DFT results

(101) surface of α-cristobalite SiO2 with 4.9 Q³ silanols/nm², gain peak (mostly the O-H stretch of weakly hydrogen-bonded OH bonded to Hf and Si) in the infrared difference spectrum (after less before, reacting groups only, field normal to the surface, 20 cm-1 line width) of the step B-O-H* + HfCl4 → B-O-HfCl3* + HCl (earlier: BCl3 binds at O-H and loses Cl as HCl, then H2O replaces the grafted group's Cl with OH, releasing HCl (twice)), cell covering 1.6 square nanometres
functional: r2SCAN+rVV10
remark: such values missed their lab check in r2SCAN+rVV10; the product may have lower forms
ν̃_harm: 3614 cm-1